First-principles data

compound, case, functional, remark, ¹⁷O quadrupole coupling C_Q (eQV_zz/h) [MHz]
a-InGaZnO4 (cooling rate 3 K/ps), "O atom (bonded to 1 In and 3 Ga; to 1 In and 2 Ga without the defect; 2.87 Å from the defect) at an O vacancy (charge +2; the missing O was bonded to 2 In and 2 Ga; nearest metals Ga at 2.0 Å, Ga at 2.3 Å, In at 2.5 Å, In at 2.5 Å and Ga at 3.0 Å)", HSE06 on r2SCAN geometries, such values missed their lab check; a learned potential made the glass, -3.12